Calculated properties

At the LDA level, a (100)-oriented surface of Mg2Zn2Al (space group P4/mbm, #127) (9.9 Å thin film) (remark: doubtful: it includes the strain energy of another functional's geometry) shows a surface energy of 1.10 J/m².

According to mBEEF, a (001)-oriented surface of AgCu3 (space group Imma, #74) (22.1 Å thin film) (remark: doubtful: it includes the strain energy of another functional's geometry) has a surface energy of 0.84 J/m².